With DFT-r2SCAN, we obtain for the (001) surface of C12 Rh5 Y8 (space group C2/m, No. 12) a surface energy of 1.60 J/m².

Calculations on the (310) surface of bcc Nb with DFT-r2SCAN yield a surface energy of 2.42 J/m². Measurements on Nb (Im-3m) find a mean surface energy of 2.1 J/m² (high temperature, near melting point).

With DFT-r2SCAN, we obtain for the (10-14) surface of Ga1 Pd3 Sc2 (space group P-3m1, No. 164) a surface energy of 1.23 J/m².

With DFT-r2SCAN, we obtain for the (10-10) surface of D8₈ Mn<sub>5</sub>Si<sub>3</sub> a surface energy of 2.07 J/m².

With r2SCAN+rVV10, we obtain for the (12-34) surface of Cu2 Ga1 Sc3 (space group P-3m1, No. 164) a surface energy of 1.71 J/m².

Calculations on the (321) surface of Sb1 Ti6 Zn1 (space group Pm-3, No. 200) with DFT-r2SCAN yield a surface energy of 1.74 J/m².

With DFT-r2SCAN, we obtain for the (20-1) surface of La6Ir3Pd (space group P21/m) a surface energy of 0.66 J/m².

With DFT-r2SCAN, we obtain for the (10-2) surface of Pd4Cu5Si (space group P-1) a surface energy of 1.51 J/m².